First-principles data

hydroxylated m-HfO₂(1̄11) with 2.3 terminal OH, 2.3 bridging OH and 2.3 H₂O per nm², surface O atom (bonded to H and Hf, and to Zn of the adsorbate; 0.2 Å below the adsorbate-free surface's top heavy atom) beside the adsorbed product of the step O-H* + ZnEt2 → O-ZnEt* + C2H6, coverage 0.76 per nm² by r²SCAN on r²SCAN+rVV10 geometries (remark: the product may have lower forms) => Bader effective charge of oxygen in the ground state -1.29 e, O Bader charge (core-hole state, incl. hole charge) -0.85 e
hydroxylated bixbyite In₂O₃(111) substrate with 3.4 × 10¹⁴ bridging OH groups/cm², surface O atom (bonded to 3 In, and to Zn of the adsorbate; 0.4 Å below the adsorbate-free surface's top heavy atom) beside the adsorbed product of the step O-ZnEt* + H2O → O-Zn(OH)* + C2H6 (earlier: ZnEt2 binds at O-H and loses Et as C2H6), coverage 0.56 per nm² by r²SCAN on r²SCAN+rVV10 geometries (remark: the product may have lower forms) => Bader effective charge of oxygen in the ground state -1.28 e, O Bader charge (core-hole state, incl. hole charge) -0.81 e